Relaxed structures from a DFT study of interstitial Li at the Ga core of the perfect 60° dislocation in GaP (F-43m)

They can include metastable forms and reference structures, such as a clean host or a free molecule. Learned potentials proposed many of the starting structures, and made any amorphous part.

The defect in the dipole's cell (Ga288LiP288, charge +1), relaxed in r2SCAN:
577
Lattice="18.2202 -18.9769 -0.8794 21.7806 18.9769 0.4988 0 0 15.4207" pbc="T T T"
P 23.855 -0.394 -0.215
P 22.113 -3.55 0.039
Ga 17.606 -2.76 -0.012
P 20.053 -6.728 0.148
P 15.463 -3.606 0.068
Ga 24.366 -2.706 0.068
P 19.855 -16.212 0.191
Ga 15.508 -15.417 0.246
Ga 22.144 -15.419 0.191
P 22.299 -13.043 0.219
Ga 17.866 -12.253 0.246
Ga 24.573 -12.292 0.237
P 17.903 -9.89 0.246
P 24.625 -9.888 0.221
Ga 20.117 -9.1 0.209
P 26.888 -6.653 0.201
Ga 15.631 -5.953 0.203
Ga 22.264 -5.966 0.169
P 29.173 -3.29 0.183
P 15.651 -13.058 0.303
Ga 26.882 -9.085 0.254
Ga 29.144 -5.757 0.255
P 10.658 -0.657 0.265
Ga 13.525 -9.119 0.359
P 13.467 -6.791 0.36
Ga 11.181 -2.926 0.386
P 11.329 -9.894 0.481
Ga 31.64 -2.626 0.472
Ga 9.105 -6.13 0.588
P 38.895 -0.42 0.636
P 6.883 -6.783 0.693
P 9.094 -3.843 0.707
P 32.251 -0.306 0.706
Ga 34.567 0.43 0.666
Ga 4.981 -2.751 0.843
P 35.065 2.762 0.804
Ga 33.122 6.771 0.923
P 5.518 -0.432 1.036
Ga 7.865 0.295 1.045
Ga 1.176 0.42 1.01
Ga 30.91 3.816 0.964
P 30.897 6.11 1.021
P 8.488 2.628 1.107
P 28.751 3.008 1.117
Ga 28.668 9.882 1.123
Ga 10.908 3.314 1.23
P 10.88 5.773 1.212
Ga 26.499 6.811 1.197
P 13.133 9.085 1.233
P 26.462 9.133 1.216
P 24.338 5.953 1.308
Ga 13.124 6.658 1.282
P 19.874 9.081 1.331
Ga 15.389 9.877 1.304
Ga 22.09 9.887 1.307
P 22.146 12.247 1.336
P 15.452 12.27 1.31
Ga 24.362 13.065 1.297
P 15.62 2.73 1.41
Ga 17.832 3.548 1.44
Ga 24.464 3.607 1.367
P 17.693 5.917 1.359
Ga 19.91 6.716 1.356
Ga 17.725 13.036 1.352
P 17.92 15.404 1.413
P 24.533 15.421 1.376
Ga 20.207 16.214 1.42
P 13.861 -0.511 1.494
P 22.314 2.76 1.455
Ga 16.005 0.373 1.594
P 20.527 -0.41 1.681
P 27.166 -0.332 1.708
Ga 22.694 0.42 1.675
P 18.746 -3.574 1.935
Ga 20.914 -2.746 1.949
P 25.586 -3.509 1.998
Ga 14.341 -2.808 1.977
Ga 27.843 -2.643 2.041
Ga 29.078 0.879 1.97
Ga 18.79 -15.409 2.127
Ga 21.193 -12.253 2.147
P 21.242 -9.878 2.136
Ga 23.481 -9.103 2.138
P 16.74 -6.742 2.131
P 23.454 -6.716 2.083
Ga 18.926 -5.935 2.072
Ga 25.689 -5.897 2.1
P 16.543 -16.231 2.161
P 18.953 -13.043 2.166
Ga 14.599 -12.239 2.244
P 27.999 -9.919 2.2
Ga 16.806 -9.096 2.179
P 30.268 -6.614 2.213
P 14.613 -9.9 2.272
Ga 12.369 -6.029 2.304
P 12.252 -3.711 2.292
Ga 10.227 -9.156 2.431
Ga 32.56 -5.884 2.353
P 32.719 -3.496 2.406
P 10.2 -6.853 2.489
Ga 35.069 -2.75 2.466
Ga 5.843 -5.968 2.644
P 35.576 -0.415 2.582
Ga 37.865 0.404 2.572
P 5.93 -3.631 2.745
Ga 8.141 -2.971 2.675
Ga 31.369 0.697 2.679
Ga 34.105 3.647 2.752
P 34.176 5.974 2.83
P 2.206 -0.4 2.933
P 31.902 2.968 2.862
P 8.76 -0.705 2.997
Ga 4.499 0.408 2.962
P 5.012 2.748 2.996
Ga 7.363 3.468 3.03
Ga 29.806 6.84 2.972
P 29.774 9.146 3.029
Ga 27.653 3.768 3.065
P 7.467 5.869 3.051
P 27.61 6.076 3.108
Ga 9.751 6.621 3.119
Ga 12.01 9.924 3.141
P 12.169 2.611 3.195
P 14.302 5.888 3.232
Ga 23.229 6.742 3.239
P 16.518 9.081 3.24
P 23.185 9.094 3.227
Ga 25.379 9.913 3.159
P 25.413 12.252 3.208
Ga 12.614 0.24 3.312
P 25.573 2.809 3.3
Ga 14.403 3.497 3.297
P 21.038 5.927 3.289
Ga 16.54 6.699 3.274
Ga 18.759 9.87 3.259
P 18.824 12.24 3.277
Ga 21.066 13.043 3.273
P 21.261 15.405 3.338
Ga 23.509 16.238 3.318
P 18.999 2.755 3.391
Ga 21.185 3.568 3.368
P 17.19 -0.423 3.567
P 23.852 -0.407 3.635
Ga 19.359 0.404 3.571
Ga 25.984 0.488 3.589
Ga 17.607 -2.762 3.844
P 15.464 -3.606 3.923
P 22.122 -3.563 3.864
Ga 24.335 -2.746 3.873
P 19.856 -16.211 4.047
Ga 22.144 -15.417 4.046
P 20.064 -6.724 4.001
P 26.882 -6.649 4.048
Ga 22.277 -5.935 3.986
P 29.171 -3.29 4.034
Ga 15.508 -15.417 4.101
P 22.3 -13.042 4.074
Ga 17.867 -12.252 4.1
Ga 24.572 -12.286 4.092
P 17.905 -9.889 4.101
P 24.624 -9.885 4.071
Ga 20.119 -9.093 4.06
Ga 26.877 -9.078 4.109
Ga 15.63 -5.953 4.058
Ga 29.137 -5.755 4.11
P 10.658 -0.657 4.12
P 15.652 -13.058 4.158
Ga 13.524 -9.118 4.214
P 13.466 -6.791 4.216
Ga 11.181 -2.926 4.241
P 11.328 -9.894 4.336
Ga 31.633 -2.629 4.326
Ga 9.105 -6.131 4.443
P 6.883 -6.784 4.548
P 38.894 -0.42 4.491
Ga 34.568 0.429 4.521
P 9.093 -3.843 4.563
P 32.255 -0.309 4.561
Ga 4.981 -2.751 4.698
P 35.065 2.761 4.66
Ga 30.908 3.816 4.819
Ga 33.122 6.771 4.778
P 5.519 -0.432 4.891
Ga 7.866 0.295 4.9
Ga 1.175 0.42 4.866
P 30.897 6.11 4.876
P 8.489 2.628 4.962
P 28.75 3.008 4.971
Ga 28.668 9.881 4.978
Ga 10.908 3.315 5.085
P 10.88 5.773 5.067
Ga 13.124 6.658 5.137
Ga 26.499 6.81 5.052
P 13.132 9.086 5.088
P 26.462 9.132 5.071
Ga 24.463 3.606 5.221
P 17.693 5.918 5.214
P 24.338 5.953 5.163
Ga 19.91 6.717 5.211
P 19.874 9.081 5.186
Ga 15.389 9.878 5.159
Ga 22.09 9.887 5.162
P 22.146 12.247 5.191
P 15.451 12.27 5.165
Ga 17.724 13.036 5.207
Ga 24.362 13.066 5.152
P 24.533 15.421 5.231
P 13.86 -0.511 5.349
P 15.619 2.731 5.265
P 22.314 2.758 5.308
Ga 17.831 3.549 5.293
P 17.92 15.404 5.268
Ga 20.207 16.214 5.275
Ga 16.005 0.374 5.446
P 20.525 -0.416 5.533
Ga 22.692 0.415 5.518
P 27.164 -0.335 5.559
P 18.753 -3.571 5.789
P 25.575 -3.51 5.832
Ga 14.34 -2.808 5.831
Ga 20.934 -2.762 5.755
Ga 29.078 0.874 5.813
P 23.449 -6.71 5.921
Ga 18.927 -5.932 5.918
Ga 25.684 -5.896 5.949
Ga 27.832 -2.649 5.887
P 16.543 -16.231 6.016
Ga 18.79 -15.408 5.982
P 18.953 -13.043 6.02
Ga 21.193 -12.251 6.001
P 21.243 -9.877 5.988
Ga 16.806 -9.095 6.033
Ga 23.481 -9.096 5.985
P 16.741 -6.742 5.985
Ga 14.599 -12.24 6.099
P 14.613 -9.9 6.127
P 27.998 -9.917 6.054
P 30.267 -6.614 6.067
P 12.252 -3.711 6.147
Ga 12.368 -6.03 6.159
Ga 32.558 -5.883 6.207
Ga 10.227 -9.156 6.286
P 10.2 -6.853 6.344
P 32.717 -3.496 6.26
Ga 35.068 -2.75 6.321
P 35.576 -0.415 6.438
Ga 37.865 0.403 6.427
Ga 5.843 -5.968 6.5
Ga 8.141 -2.971 6.53
Ga 31.367 0.695 6.528
P 5.93 -3.631 6.601
Ga 34.104 3.646 6.606
P 31.901 2.966 6.716
P 34.176 5.973 6.685
P 2.207 -0.4 6.787
Ga 4.499 0.408 6.817
Ga 29.805 6.84 6.827
P 8.76 -0.705 6.853
P 5.012 2.748 6.851
Ga 7.363 3.469 6.884
Ga 27.653 3.766 6.92
P 7.467 5.868 6.904
P 29.773 9.146 6.884
P 27.61 6.075 6.963
Ga 9.75 6.623 6.974
Ga 12.009 9.925 6.995
Ga 25.379 9.913 7.014
P 12.169 2.611 7.05
P 14.302 5.889 7.087
P 21.038 5.927 7.143
Ga 16.54 6.699 7.129
Ga 23.229 6.742 7.094
P 16.518 9.081 7.095
P 23.185 9.094 7.082
Ga 18.759 9.87 7.114
P 18.824 12.24 7.132
P 25.413 12.253 7.063
Ga 21.066 13.043 7.128
Ga 12.614 0.24 7.166
P 18.999 2.756 7.244
P 25.573 2.808 7.154
Ga 14.403 3.497 7.152
Ga 21.185 3.569 7.219
P 21.261 15.405 7.193
Ga 23.509 16.238 7.173
P 17.189 -0.423 7.421
Ga 19.357 0.405 7.415
Ga 25.984 0.487 7.438
P 23.852 -0.408 7.483
P 22.122 -3.565 7.706
Ga 17.607 -2.762 7.69
Ga 24.335 -2.747 7.706
Ga 22.275 -5.936 7.823
P 15.463 -3.606 7.777
P 19.856 -16.212 7.901
Ga 22.144 -15.418 7.9
P 22.3 -13.043 7.927
Ga 24.572 -12.287 7.944
P 24.624 -9.887 7.919
Ga 20.118 -9.094 7.91
P 20.063 -6.725 7.851
P 26.881 -6.65 7.898
Ga 15.628 -5.953 7.91
P 29.17 -3.291 7.883
Ga 15.508 -15.417 7.956
P 15.652 -13.058 8.013
Ga 17.867 -12.252 7.954
P 17.904 -9.89 7.955
Ga 26.877 -9.078 7.962
Ga 29.136 -5.755 7.963
P 10.659 -0.657 7.976
Ga 13.524 -9.119 8.069
P 13.466 -6.791 8.07
Ga 11.181 -2.926 8.096
P 11.328 -9.895 8.191
Ga 31.631 -2.628 8.18
Ga 9.105 -6.13 8.298
P 38.895 -0.42 8.346
P 6.883 -6.783 8.403
P 9.094 -3.843 8.418
P 32.249 -0.308 8.415
Ga 34.565 0.429 8.376
P 35.064 2.761 8.514
Ga 4.981 -2.751 8.553
Ga 33.122 6.771 8.633
P 5.518 -0.432 8.747
Ga 1.176 0.42 8.72
Ga 30.909 3.815 8.674
P 30.897 6.11 8.731
Ga 7.865 0.295 8.755
P 8.488 2.628 8.817
P 28.751 3.007 8.827
Ga 28.668 9.881 8.833
Ga 10.907 3.315 8.94
P 10.88 5.773 8.921
Ga 26.499 6.81 8.907
P 13.132 9.085 8.943
P 26.462 9.133 8.926
P 24.338 5.953 9.018
Ga 13.124 6.658 8.992
P 19.874 9.081 9.041
Ga 15.389 9.877 9.014
Ga 22.09 9.887 9.017
P 22.146 12.247 9.046
P 15.452 12.27 9.019
Ga 24.362 13.065 9.007
P 15.619 2.731 9.12
Ga 17.831 3.549 9.147
Ga 24.465 3.606 9.074
P 17.693 5.918 9.069
Ga 19.911 6.716 9.067
Ga 17.724 13.036 9.062
P 17.92 15.404 9.123
P 24.533 15.421 9.086
Ga 20.207 16.214 9.13
P 13.86 -0.511 9.204
P 22.314 2.761 9.162
Ga 16.005 0.374 9.3
P 20.524 -0.407 9.385
P 27.165 -0.334 9.412
Ga 22.692 0.42 9.361
P 18.745 -3.575 9.644
Ga 20.911 -2.75 9.562
P 25.584 -3.512 9.669
Ga 14.34 -2.808 9.685
Ga 27.84 -2.645 9.737
Ga 29.077 0.877 9.677
Ga 18.789 -15.41 9.836
P 21.241 -9.88 9.84
Ga 23.481 -9.109 9.833
P 16.737 -6.743 9.838
P 23.456 -6.722 9.754
Ga 18.921 -5.936 9.762
Ga 25.689 -5.898 9.8
P 16.543 -16.231 9.87
P 18.952 -13.044 9.875
Ga 21.193 -12.255 9.854
P 27.998 -9.918 9.907
Ga 16.806 -9.097 9.886
P 30.268 -6.614 9.92
Ga 14.599 -12.24 9.954
P 14.612 -9.9 9.982
Ga 12.369 -6.03 10.014
P 12.253 -3.711 10.002
Ga 10.228 -9.156 10.141
Ga 32.56 -5.884 10.062
P 32.718 -3.496 10.113
P 10.201 -6.853 10.199
Ga 35.069 -2.75 10.176
P 35.576 -0.415 10.291
Ga 37.865 0.403 10.281
Ga 5.843 -5.968 10.355
Ga 8.141 -2.971 10.385
Ga 31.369 0.696 10.387
P 5.93 -3.631 10.456
Ga 34.104 3.646 10.461
P 34.176 5.973 10.54
P 2.206 -0.4 10.642
P 31.901 2.967 10.571
P 8.76 -0.705 10.708
Ga 4.498 0.408 10.672
P 5.012 2.748 10.706
Ga 7.363 3.468 10.739
Ga 29.806 6.84 10.682
P 29.774 9.146 10.739
Ga 27.654 3.768 10.774
P 7.467 5.869 10.758
P 27.61 6.076 10.818
Ga 9.751 6.621 10.829
P 12.169 2.611 10.905
P 14.302 5.888 10.942
Ga 23.229 6.741 10.949
P 16.518 9.081 10.95
P 23.185 9.094 10.937
Ga 12.01 9.924 10.851
Ga 25.379 9.913 10.869
P 25.413 12.252 10.919
Ga 12.614 0.24 11.021
P 25.574 2.81 11.009
Ga 14.403 3.497 11.008
P 21.038 5.925 10.999
Ga 16.54 6.698 10.984
Ga 18.759 9.869 10.969
P 18.824 12.24 10.987
Ga 21.066 13.043 10.983
P 21.261 15.405 11.048
Ga 23.509 16.238 11.029
P 18.999 2.756 11.1
Ga 21.186 3.567 11.076
P 17.189 -0.422 11.277
P 23.849 -0.391 11.336
Ga 19.355 0.406 11.272
Ga 25.99 0.49 11.291
P 22.109 -3.568 11.541
Ga 17.605 -2.76 11.548
Ga 24.352 -2.71 11.512
Ga 22.25 -5.989 11.628
P 15.463 -3.606 11.633
P 20.042 -6.736 11.704
P 26.887 -6.653 11.747
P 29.173 -3.292 11.735
P 19.855 -16.212 11.757
Ga 15.508 -15.418 11.811
Ga 22.144 -15.419 11.756
P 22.299 -13.043 11.783
Ga 17.865 -12.256 11.809
Ga 24.573 -12.292 11.799
P 17.9 -9.893 11.81
P 24.626 -9.888 11.772
Ga 20.114 -9.106 11.763
Ga 26.882 -9.084 11.818
Ga 15.63 -5.953 11.767
Ga 29.144 -5.757 11.819
P 10.659 -0.657 11.831
P 15.65 -13.059 11.868
Ga 13.525 -9.119 11.924
P 13.467 -6.791 11.926
P 11.329 -9.894 12.047
Ga 11.181 -2.926 11.951
Ga 31.64 -2.628 12.035
Ga 9.105 -6.13 12.153
P 38.894 -0.42 12.201
Ga 34.57 0.429 12.231
P 6.883 -6.783 12.258
P 9.094 -3.843 12.273
P 32.256 -0.309 12.27
Ga 4.981 -2.751 12.408
P 35.065 2.761 12.37
Ga 30.909 3.816 12.529
Ga 33.122 6.771 12.488
P 5.518 -0.432 12.602
Ga 7.865 0.295 12.61
Ga 1.175 0.42 12.576
P 30.897 6.11 12.587
P 8.488 2.628 12.672
P 28.749 3.01 12.682
Ga 28.668 9.881 12.688
Ga 10.908 3.314 12.796
P 10.88 5.773 12.777
Ga 13.124 6.658 12.847
Ga 26.5 6.81 12.762
P 13.133 9.085 12.798
P 26.462 9.132 12.781
Ga 24.466 3.606 12.931
P 17.693 5.917 12.925
P 24.338 5.953 12.873
Ga 19.911 6.715 12.922
P 19.874 9.081 12.896
Ga 15.389 9.877 12.869
Ga 22.09 9.886 12.872
P 22.146 12.247 12.902
P 15.452 12.27 12.875
Ga 17.725 13.036 12.918
Ga 24.362 13.065 12.862
P 24.533 15.421 12.941
P 15.619 2.73 12.975
P 22.316 2.758 13.019
Ga 17.832 3.548 13.004
P 17.92 15.404 12.978
Ga 20.207 16.214 12.985
P 13.86 -0.511 13.06
P 20.525 -0.403 13.242
Ga 16.004 0.374 13.157
Ga 22.695 0.416 13.231
P 27.164 -0.332 13.272
Li 23.309 -4.331 13.522
P 18.743 -3.576 13.5
P 25.593 -3.488 13.547
Ga 14.341 -2.808 13.542
Ga 20.902 -2.738 13.461
Ga 29.081 0.878 13.523
P 23.444 -6.742 13.631
Ga 18.927 -5.935 13.631
Ga 27.88 -2.625 13.602
P 16.543 -16.231 13.726
Ga 18.789 -15.41 13.692
P 18.951 -13.045 13.731
Ga 21.192 -12.259 13.712
P 21.234 -9.881 13.699
Ga 23.482 -9.152 13.697
Ga 16.807 -9.097 13.743
P 16.741 -6.743 13.695
Ga 25.724 -5.92 13.663
Ga 14.599 -12.24 13.809
P 14.613 -9.9 13.837
P 28 -9.919 13.764
P 30.269 -6.614 13.777
Ga 12.369 -6.029 13.87
Ga 32.562 -5.884 13.918
P 12.253 -3.711 13.857
Ga 10.228 -9.156 13.997
P 32.719 -3.496 13.97
Ga 35.07 -2.75 14.032
P 10.201 -6.852 14.054
P 35.576 -0.415 14.148
Ga 37.865 0.403 14.138
Ga 5.843 -5.968 14.21
Ga 8.141 -2.971 14.24
Ga 31.37 0.695 14.238
P 5.93 -3.631 14.311
Ga 34.105 3.646 14.316
P 31.901 2.967 14.426
P 34.176 5.973 14.395
P 2.206 -0.4 14.498
Ga 4.498 0.408 14.527
Ga 29.806 6.84 14.538
P 8.76 -0.705 14.563
P 5.012 2.748 14.561
Ga 7.363 3.468 14.595
Ga 27.654 3.768 14.632
P 7.466 5.869 14.615
P 29.774 9.147 14.594
P 27.61 6.077 14.673
Ga 9.751 6.62 14.685
Ga 12.012 9.923 14.706
Ga 25.379 9.913 14.725
P 12.169 2.611 14.761
P 14.302 5.888 14.797
Ga 16.54 6.698 14.839
Ga 23.229 6.741 14.805
P 16.519 9.081 14.805
P 23.185 9.094 14.792
Ga 18.759 9.869 14.824
P 18.824 12.239 14.842
P 25.413 12.252 14.774
Ga 21.066 13.043 14.839
Ga 12.615 0.24 14.877
P 25.574 2.811 14.865
Ga 14.403 3.497 14.863
Ga 21.186 3.567 14.933
P 21.038 5.925 14.854
P 21.261 15.405 14.903
Ga 23.509 16.238 14.884
P 19 2.754 14.956
P 17.189 -0.423 15.132
Ga 19.356 0.404 15.136
Ga 25.993 0.494 15.158
